Calculated properties

With r2SCAN0, we obtain for Al1 In5 N6 in Pmm2 a computed minimum direct band gap of 1.844 eV.

Calculations on AgCuIn2Te4 in I-4 (at 4 GPa) with DFT-HSE06 yield a computed minimum direct band gap of 1.193 eV.